Computed values

formula, case, method, remark, partial charge of the reacting C atom at the transition state from Bader analysis [e], partial charge of the reacting H atom at the transition state from Bader analysis [e]
bare Ru(0001), "reaction Ru(EtCp)2 → C14H17Ru* + H* (by C-H scission; Ru(EtCp)2 = bis(ethylcyclopentadienyl)ruthenium) at a full inhibitor layer of butylphosphonic acid (bound by BuPO3H2 → PC4H10O3* + ½ H2; 5.7 per nm²), less one molecule per cell,, 1.57 nm² cell", r2SCAN+rVV10, the reference layer relaxed to a lower form, -0.19, -0.13
bare Mo(110) surface, "reaction Mo(NMe2)4 → C8H23MoN4* + H* (by C-H scission; Mo(NMe2)4 = tetrakis(dimethylamido)molybdenum) at a full inhibitor layer of butanethiol (bound by BuSH → C4H9S* + ½ H2; 5.9 per nm²), less one molecule per cell,, 1.54 nm² cell", r2SCAN+rVV10, an unconfirmed saddle, 0.39, -0.25